r2SCAN+U predicts that V<sub>3</sub>OF<sub>5</sub> (space group C2/m) has a field gradient Vzz (O) of 2.69 ×10²¹ V/m², a field gradient's asymmetry (O) of 0.18, a quadrupole coupling size (O) of 1.67 MHz and a highest NQR line (O) of 0.497 MHz.

r2SCAN predicts that Rh<sub>2</sub>NiMn<sub>3</sub>As<sub>3</sub> (space group Amm2) has a field gradient Vzz (Ni) of -0.98 ×10²¹ V/m², a field gradient's asymmetry (Ni) of 0.65, a quadrupole coupling size (Ni) of 3.85 MHz, a highest NQR line (Ni) of 2.06 MHz, a field gradient Vzz (Rh) of -1.75 ×10²¹ V/m² and a field gradient's asymmetry (Rh) of 0.10.